Within r²SCAN, a complex of lithium substituting for gallium and magnesium substituting for gallium in GaN (gallium nitride) (charge -1, C1 but nearly Cs symmetry, atom: the defect's Li, with 4 N as neighbours) (remark: a nearby empty level may soften the modes too much) is found to have a largest eigenvalue of the on-site force-constant matrix (all other atoms held fixed) of 6.02 eV/Å², an intermediate principal value of the onsite force-constant tensor Φ_ii (all other atoms clamped) of 3.89 eV/Å² and a smallest eigenvalue of the on-site force-constant matrix with all other atoms held fixed of 2.82 eV/Å².
C on Si's site next to C on Si's site in 4H-SiC [P63mc] (4H polytype, charge +1, C1 symmetry, atom: the defect's C with the shorter distance to its nearest C, with 3 C as neighbours) was studied in r²SCAN, where its largest eigenvalue of the on-site force-constant matrix (all other atoms held fixed) equals 30.6 eV/Å², its intermediate principal value of the onsite force-constant tensor Φ_ii (all other atoms clamped) equals 29.6 eV/Å² and its smallest eigenvalue of the on-site force-constant matrix with all other atoms held fixed equals 16.3 eV/Å².